We ran ωB97M-V//r²SCAN+rVV10 on the reaction Al(C2H5)3* → Al(C2H5)3(g) at the added Al atom (originally bonded to 5 F) on (01-12) face of α-AlF3 after addition of one AlF3 formula unit (surface unit cell of 1.92 nm²) (remark: not checked against measurements; a state may be metastable) and found that its energy change on desorption of the etch product is 2.23 eV.

We ran ωB97M-V//r²SCAN+rVV10 on the reaction Al(CH3)* + 2 F* → Al vacancy + AlF2(CH3)(g) at a top Al atom (originally bonded to 3 O and 3 F) on surface-fluorinated α-Al2O3(0001), 15.3 F nm⁻² (surface unit cell of 1.37 nm²) (remark: not checked against measurements) and found that its energy change on desorption of the etch product is 3.45 eV.

When the reaction Hf(TMEDA)* + 4 F* → Hf vacancy + HfF4(TMEDA)(g) (TMEDA = tetramethylethylenediamine) at a top Hf atom (originally bonded to already come out onto the surface, 6.3 Å from its site, and has 6 F) on fluorinated monoclinic HfO2(-111), with 18.3 F per nm² (in a rebuilt form of the surface, 1.31 nm² cell) is calculated with rev-vdW-DF2//r²SCAN+rVV10 (remark: not checked against measurements; the surface has many rebuilt forms, and lower ones may exist; the surface is metastable, as it has a lower form), the energy change on desorption of the etch product is 2.80 eV.

We ran r²SCAN+rVV10 on the reaction Co(NH3)2* + 2 Cl* → Co vacancy + CoCl2(NH3)2(g) at a top Co atom (originally bonded to 5 Cl) on CoCl2(10-14) (surface unit cell of 1.49 nm²) (remark: not checked against measurements; another spin state is close in energy) and found that its energy change on desorption of the etch product is 2.44 eV.

We ran rev-vdW-DF2//r²SCAN+rVV10 on the reaction Co(PF3)3* → Co(PF3)3(g) at the added Co atom (originally bonded to 3 Co) on adatom-bearing Co(0001) (surface unit cell of 1.31 nm²) (remark: not checked against measurements; a state may be metastable) and found that its energy change on desorption of the etch product is 3.52 eV.

We ran rev-vdW-DF2//r²SCAN+rVV10 on the reaction In(C2H5)3* → In vacancy + In(C2H5)3(g) at a top In atom (originally bonded to 6 F) on InF3(01-12) (surface unit cell of 1.17 nm²) (remark: not checked against measurements; a ligand is more a radical than an anion; a state may be metastable; electrons also move or pair; its electronic state is in doubt) and found that its energy change on desorption of the etch product is 1.03 eV.

When the reaction Zr(acac)* + 3 F* → Zr vacancy + ZrF3(acac)(g) at a top Zr atom (originally bonded to 6 F) on β-ZrF4(-111) surface (surface unit cell of 1.80 nm²) is calculated with rev-vdW-DF2//r²SCAN+rVV10 (remark: not checked against measurements), the energy change on desorption of the etch product is 2.16 eV.

We ran rev-vdW-DF2//r²SCAN+rVV10 on the reaction In(CF3COO)3* + 3 H* (on O) → In vacancy holding 3 H + In(CF3COO)3(g) at a top In atom (originally bonded to 5 O) on In2O3 (bixbyite), (111) surface, no adsorbates (surface unit cell of 1.78 nm²) (remark: not checked against measurements; a state may be metastable) and found that its energy change on desorption of the etch product is 3.75 eV.

When the reaction Ni(TMEDA)* + 2 Cl* → NiCl2(TMEDA)(g) (TMEDA = tetramethylethylenediamine) at the added Ni atom (originally bonded to 4 Cl) on NiCl2(10-14) slab with one more NiCl2 unit (surface unit cell of 1.44 nm²) is calculated with r²SCAN+rVV10 (remark: not checked against measurements), the energy change on desorption of the etch product is 1.47 eV.

When the reaction GaCl* + 2 F* → GaF2Cl(g) at the added Ga atom (originally bonded to 6 F) on GaF3(01-12) slab with one more GaF3 unit (surface unit cell of 2.01 nm²) is calculated with HSE06-D3(BJ)//r²SCAN+rVV10 (remark: not checked against measurements), the energy change on desorption of the etch product is 2.43 eV.

When the reaction Hf(C2H5)2* + 2 F* → Hf vacancy + HfF2(C2H5)2(g) at a top Hf atom (originally bonded to 6 F) on amorphous HfF4 (1.39 nm² cell) is calculated with rev-vdW-DF2//r²SCAN+rVV10 (remark: not checked against measurements; one site of one small amorphous model), the energy change on desorption of the etch product is 2.33 eV.

We ran rev-vdW-DF2//r²SCAN+rVV10 on the reaction ZrI2* + 2 F* → Zr vacancy + ZrF2I2(g) at a top Zr atom (originally bonded to 6 F) on β-ZrF4(100) (1.54 nm² cell) (remark: not checked against measurements) and found that its energy change on desorption of the etch product is 2.33 eV.

We ran rev-vdW-DF2//r²SCAN+rVV10 on the reaction ZnI* + F* → Zn vacancy + ZnFI(g) at a top Zn atom (originally bonded to 4 F and 1 O) on fluorinated wz-ZnO(10-10), 11.9 F nm⁻² (surface unit cell of 1.34 nm²) (remark: not checked against measurements; the surface is metastable, as it has a lower form) and found that its energy change on desorption of the etch product is 2.18 eV.

We ran ωB97M-V//r²SCAN+rVV10 on the reaction GaCl3(CO)2* + 3 H* (on O) → Ga vacancy holding 3 H + GaCl3(CO)2(g) at a top Ga atom (originally bonded to 3 O) on clean (010) facet of β-Ga2O3 (surface unit cell of 1.37 nm²) (remark: not checked against measurements; a state may be metastable; the surface is metastable, as it has a lower form) and found that its energy change on desorption of the etch product is 2.75 eV.

We ran ωB97M-V//r²SCAN+rVV10 on the reaction Hf(C2H5)3* + F* → Hf vacancy + HfF(C2H5)3(g) at a top Hf atom (originally bonded to already come out onto the surface, 6.3 Å from its site, and has 6 F) on F-covered monoclinic HfO2(-111), 18.3 F atoms/nm² (with surface reconstruction, 1.31 nm² surface cell) (remark: not checked against measurements; the surface has many rebuilt forms, and lower ones may exist; the surface is metastable, as it has a lower form) and found that its energy change on desorption of the etch product is 2.98 eV.

We ran HSE06-D3(BJ)//r²SCAN+rVV10 on the reaction Sc(Me2amd)3* → Sc vacancy + Sc(Me2amd)3(g) (Me2amd = N,N'-dimethylacetamidinate) at a top Sc atom (originally bonded to 5 F) on fivefold-coordinated site on ScF3(100) (surface unit cell of 1.62 nm²) (remark: not checked against measurements; a state may be metastable; includes a rearrangement of the surface; the vacancy's form may be peculiar to r2SCAN+rVV10) and found that its energy change on desorption of the etch product is 4.33 eV.